{"compound": "fluorinated α-Al2O3(0001), with 10.2 F per nm²", "system": "ligand transfer F* + Zn(CH3)2 → CH3* + ZnF(CH3), which hands CH3 to a top Al atom (originally bonded to 2 O and 2 F), 1.37 nm² cell", "method": "rev-vdW-DF2//r2SCAN+rVV10", "remark": "not checked against measurements; the starting site has a lower form", "reactant adsorption energy before reaction (negative means binding) [eV]": -0.44, "E_rxn, isolated reactants to isolated products [eV]": 0.49, "reaction energy from the separated reactants to the adsorbed products, before desorption [eV]": -0.39, "energy to desorb the gaseous product [eV]": 0.88}
{"compound": "F_O at the 180° (21-30) domain wall in wurtzite ZnO", "system": "an IDB* with a kink every 2½ cells, whose step moves those kinks, charge +1, one defect per 89 Å² of wall", "method": "r2SCAN+rVV10", "remark": "not checked against measurements; uncorrected for its images' field, which can attract the wall", "energy of attraction between the defect and the domain wall (negative if they repel) [eV]": 0.155, "magnitude of the energy change of the defect from one domain to the other [eV]": 0.001}
{"compound": "a single Hf adatom on bare NiAl(110)", "method": "rev-vdW-DF2", "remark": "the same calculation in r2SCAN+rVV10 missed its lab check on metal adatoms", "ΔE_ads from the free atom (negative = exothermic) [eV]": -4.965}
{"compound": "the reaction Ti(CH3)Cl3(g) + 2/3 Si3H8(g) → TiSi2(s) + 2/3 H2(g) + CH4(g) + 3 HCl(g)", "method": "ωB97M-V with measured sublimation enthalpies and rev-vdW-DF2's formation energy of the solid", "remark": "this method missed its lab check", "reaction enthalpy ΔH at T = 298 K [eV]": -0.11}